When Ca_{Al}-Ga_{Al} in wurtzite aluminum nitride in P6_3mc (charge +1, spin 1, about C1 symmetry, nucleus: Al with 4 N at 1.85 to 1.90 Å, 1.9 Å from the atom with the most spin) is calculated with HSE06 (remark: the isotropic part lacks core polarization), the smallest-magnitude principal value of the ²⁷Al hyperfine tensor is -13.3 MHz, the intermediate-magnitude principal component of A(²⁷Al) is -14.4 MHz and the principal ²⁷Al hyperfine coupling of largest magnitude is -14.8 MHz.